DFT results

amorphous Ga-Zn oxide (Ga:Zn = 5:1), Ga atom (bonded to 4 O; to 5 O without the defect; 2.23 Å from the defect) at an O vacancy (charge +2; the missing O was bonded to 3 Ga; nearest metals Ga at 1.6 Å, Ga at 2.2 Å, Ga at 2.6 Å, Ga at 3.3 Å and Ga at 3.4 Å) by LAK on r²SCAN geometries (remark: such values missed their lab check; a learned potential made the glass; includes a lasting rearrangement of the glass) => ⁷¹Ga C_Q -19.4 MHz
Ti5Si3 (P63/mcm), cleavage on the (0001) plane, Mn5Si3-type structure, cut between atomic planes 1.28 Å apart, with Ti outermost on one side and Ti and Si on the other by r²SCAN (remark: r2SCAN probably overstates the clean faces' magnetism) => maximum atomic moment m_max at a rigid cleavage opening of 1.9 Å 1.05 μ_B, maximum atomic moment m_max at a rigid cleavage opening of 2.6 Å 1.09 μ_B, maximum atomic moment m_max at a rigid cleavage opening of 3.6 Å 1.12 μ_B, largest magnetic moment on any atom after complete rigid separation 1.16 μ_B
amorphous HfO2 surface with F at an areal density of 6.7 atoms/nm², surface Hf atom (bonded to 7 O, and to F of the adsorbate; 3.8 Å below the adsorbate-free surface's top heavy atom) beside intact adsorbed BF3, coverage 0.84 × 10¹⁴ cm⁻² by HSE06 ΔSCF on r²SCAN+rVV10 geometries (remark: its lab check passed, but had no case like this; one small patch, and a learned potential made the glass; the surface is metastable, as it has a lower form; less sure for a transition metal in a compound) => Hf 4f7/2 chemical shift referenced to the substrate's own Hf 4f7/2 line 0.71 eV
the gas-phase dissociation PCl2(hmds) → PCl(hmds) + Cl, hmds: bis(trimethylsilyl)amido by B2GP-PLYP-D3(BJ)//ωB97X-D3(BJ) (remark: not checked against measurements) => ΔE_diss(0 K) 3.31 eV
bare GaN(10-10), etch step PF3(g) → F (on 1 Ga) + PF2 (on 1 Ga and 1 N), with the surface's Ga-N formed, and Ga-N parted (PF3 breaking its P-F bond), 0.99 nm² cell by r²SCAN+rVV10 (remark: the saddle covers only a later part of the step) => theoretical E_g of the thin slab at the TS, surface states included 1.80 eV
interstitial Zn atom in hydrogenated amorphous silicon containing 10 at.% hydrogen, charge state +2, E_F at midgap, averaged over the lowest-energy site of each cell by r²SCAN+rVV10 on r²SCAN geometries (remark: not checked against measurements; a learned potential made the glass; charge or spin leaves the guest in some cells; the glass settled further in some cells) => solution energy relative to bulk Zn 0.82 eV, solution energy (atomic Zn reference) -0.87 eV
3C-SiC (F-43m), Al on Si's site next to a vacancy of C, 3C polytype, charge 0, spin 1/2, about Cs symmetry, nucleus: C with 4 Si at 1.87 to 1.89 Å, 1.87 Å from the atom with the most spin, mean of 2 alike by r²SCAN on HSE06 geometries (remark: in a test radical the isotropic part was over 25% off the all-electron value) => ¹³C isotropic hyperfine parameter a_iso 19.7 MHz, anisotropic ¹³C HFC A_aniso (A∥ = A_iso + 2A_aniso) 4.23 MHz
HZO (Cmmm), Sr_Hf center by r²SCAN => no. of unpaired electrons for defect charge -1 1, no. of unpaired electrons for defect charge -2 0.0
2H-tungsten disulfide (P63/mmc), H_i-Mo_W complex, 2H polytype, at the measured lattice, charge -1, Cs symmetry, local vibrational mode: the highest of 4, mainly a stretch of S-H by RPBE (remark: rough, as the stretch pulls hard on its neighbours) => ω_harm 1551 cm⁻¹
AlN(0001) surface with three F atoms per four surface Al atoms, Ga atom (bonded to 3 C, and to F of the surface) of intact adsorbed GaMe3, coverage 1.00 × 10¹⁴ cm⁻² by HSE06 ΔSCF on r²SCAN+rVV10 geometries (remark: not checked against measurements; the slab has an unscreened polarization field; at best metastable, as a reacted form is lower; a bond of the surface opens) => Ga 2p3/2 BE shift vs. Ga with 3 C neighbors in gaseous Me3Ga 0.66 eV
defect complex of an oxygen vacancy and an added nitrogen atom near the a-Al2O3/a-InGaZnO4 heterointerface, 2.4 Å into the a-InGaZnO4 from interface 1 by r²SCAN (remark: one site in one model; a metastable level in HSE06; the glass itself may hold the carrier; the defect moves or rebonds away from this site; includes a wider rearrangement of the stack; the same calculation in HSE06 missed its lab check) => Fermi level above the amorphous InGaZnO4 VBM at which charge states +5 and +4 have equal formation energy 1.30 eV
bare NiSi(010), in the setting Pnma, whose b is the shortest axis, N atom (bonded to 2 C and Hf, and to Ni of the surface) of intact adsorbed Hf(NEtMe)4, coverage 0.44 per nm² by r²SCAN ΔSCF on r²SCAN+rVV10 geometries (remark: its lab check passed, but had no case like this; the thin slab distorts; the surface is metastable, as it has a lower form) => N 1s binding energy (referenced to the Fermi level, calibrated to one measured line) 398.71 eV
V_O in a-Sn-Zn-O (Sn:Zn = 1:2), E_F at the CBM, referenced to ½O2 by HSE06 (remark: a learned potential made the glass; not checked against measurements) => root-mean-square deviation of the formation energy from its site average, charge +2 0.85 eV
Al3 Ru2 (I4/mmm), vacancy-assisted gold migration, initial configuration Au on Al site plus V(Al), ground-state pair has Au shifted to the Ru site by PBEsol on r²SCAN geometries (remark: not checked against measurements; an upper bound; activation energies built on it missed their lab check) => activation energy for migration within the (001) plane 1.18 eV, E_m (3D), upper bound 2.56 eV, E_saddle,max (solute hops) − E_min (solute–vacancy pair) 0.27 eV
a-InGaO (In:Ga = 1:2), O atom (bonded to 1 In and 2 Ga; to 2 In and 1 Ga without the defect; 1.58 Å from the defect) at an O vacancy (charge +2; the missing O was bonded to 1 In and 3 Ga; nearest metals Ga at 1.8 Å, Ga at 2.3 Å, In at 2.8 Å, Ga at 3.2 Å and Ga at 3.5 Å) by LAK on r²SCAN geometries (remark: such values missed their lab check; a learned potential made the glass) => ¹⁷O quadrupole coupling constant (C_Q) 6.08 MHz
monoclinic zirconium dioxide, Pd_Zr center, charge +2, spin 1, about C1 symmetry, nucleus: O with 4 Zr at 2.16 to 2.33 Å, 3.99 Å from the atom with the most spin by PBEsol on HSE06 geometries (remark: a lower, rearranged state exists) => ¹⁷O A_iso -2.25 MHz, ¹⁷O dipolar hyperfine coupling T (A∥ = a_iso + 2T) -2.85 MHz, quadrupolar coupling constant χ of oxygen-17 -0.76 MHz, local spin population from Voronoi analysis 0.034 electrons
bcc Mo Σ3 (111)[1-10] symmetric tilt grain boundary containing Pt solute, one impurity atom per 0.69 nm² by RPBE (remark: only its sign in r2SCAN was checked against measurements) => ΔW_sep per solute atom (Rice-Wang), solute at the most stable site of either fracture surface, negative for embrittlement -0.07 eV
hafnium silicate (I41/amd), v_O-N_O complex, in the q = +3 charge state by r²SCAN (remark: such values missed their lab check) => initial-state O 1s ΔBE referenced to the defect-free host (1 atom, distance to defect center 4.0 Å, algebraic minimum over 2 nonequivalent sites at that distance) 0.79 eV, O 1s BE shift vs. defect-free bulk in the initial-state approximation (single atom 4.0 Å from the defect centre, higher-valued of 2 environments at this distance) 1.19 eV, initial-state chemical shift of the oxygen 1s binding energy for one atom 5.3 Å from the centre of the defect, referenced to the perfect lattice 1.72 eV
S substituting for As near the interface of Al2O3 with As-terminated In0.5Ga0.5As(001), depth 4.0 Å in the In0.5Ga0.5As, upper As-terminated (001) face against Al2O3, interface 1 by r²SCAN (remark: one site in one model; shallow levels aren't counted) => stable charge state across the In0.5Ga0.5As band gap 1 e
AlN:Zn,Zr (8.33 and 8.33 cat%, respectively), layered hexagonal structure with the layers fixed flat, +1% biaxial strain relative to the wurtzite phase's (0001) plane, one Al40Zn4Zr4N48 SQS cell by r²SCAN (remark: not checked against measurements) => unit-cell parameter a 3.200 Å, lattice parameter c 4.502 Å
Hf in place of one Al atom 2.9 Å below the Al-terminated NiAl(100) surface by BEEF-vdW on rescaled rev-vdW-DF2 geometries (remark: the same calculation in rev-vdW-DF2 missed its lab check on pure metals) => segregation energy ΔE_seg referenced to a like site 5.7 Å beneath the surface (negative values favour this site) -0.23 eV
splitting of surface-bound SiH2I2 into surface-bound SiH2I and I on the Co/Si-terminated (100) face of CoSi already carrying 20.5 adsorbed cobalt atoms per square nanometer, 1.17 nm² surface supercell by optB88-vdW//rev-vdW-DF2 (remark: the same calculation in rev-vdW-DF2 missed its lab check on clean surfaces' barriers; an adsorbed state may be short-lived; further bonds break past the saddle) => reverse activation barrier from the separately adsorbed products 2.46 eV
Cl interstitial defect in amorphous Ga2O3, site where it sits as a chloride ion in charge state -1, Cl bonded to two Ga atoms at 2.37 and 2.46 Å, E_F at the CBM, relative to ½Cl2 by HSE06 (remark: a learned potential made the glass; not checked against measurements; one site in one model; includes a lasting rearrangement of the glass) => ΔE_f (charge -1) -1.36 eV
bare (111)-oriented copper surface, Si atom (bonded to 3 H and N, and to 2 Cu of the surface) of intact adsorbed (di-sec-butylamino)silane, coverage 1.14 × 10¹⁴ cm⁻² by r²SCAN ΔSCF on r²SCAN+rVV10 geometries (remark: not checked against measurements) => core-level Si 2p3/2 binding-energy shift (relative to Si bonded to 3 H and N in gaseous SiH3(NsBu2), after adding the adsorbate-free surface's work function) -0.99 eV, initial-state part of the Si 2p3/2 shift (relative to Si bonded to 3 H and N in gaseous SiH3(NsBu2), after adding the adsorbate-free surface's work function) 1.96 eV, final-state (screening) part of the Si 2p3/2 shift (relative to Si bonded to 3 H and N in gaseous SiH3(NsBu2), after adding the adsorbate-free surface's work function) -2.95 eV